Computed values

rev-vdW-DF2 run on cyclo-C(CHC)CHCHCHCHCH_ads at the Ru(10-11) surface finished: d_min(C–Ru), adsorbate C to surface Ru = 2.07 Å, longest C–C bond in the adsorbed species = 1.47 Å